HSE06 run on wurtzite aluminium nitride (space group #186), Li at the Al position, charge 0, spin 1, about Cs symmetry, nucleus: Al with 4 N at 1.87 to 1.91 Å, 1.89 Å from the atom with the most spin, mean of 2 alike (remark: the isotropic part lacks core polarization) finished: smallest-magnitude principal value of the ²⁷Al hyperfine tensor = -12.1 MHz, principal ²⁷Al hyperfine coupling of second-largest magnitude = -13.5 MHz, largest-magnitude principal value of the ²⁷Al hyperfine tensor = -13.8 MHz
HSE06 run on sapphire (aluminum(III) oxide), La–Ge complex (La_Al–Ge_Al), charge +2, spin 1/2, about C1 symmetry, nucleus: Al with 6 O at 1.78 to 2.24 Å, 2.24 Å from the atom with the most spin (remark: the isotropic part lacks core polarization) finished: smallest-magnitude principal value of the ²⁷Al hyperfine tensor = -19.4 MHz, principal ²⁷Al hyperfine coupling of second-largest magnitude = -20.1 MHz, largest-magnitude principal value of the ²⁷Al hyperfine tensor = -20.8 MHz